Computed values

* KCaBiI6 [P312], +1.6% biaxial strain in the (0001) plane: MACE-MPA-0 (machine-learned potential) strain energy Es 1.579 meV/atom, mean in-plane stress σ∥ (positive = tensile) 0.319 GPa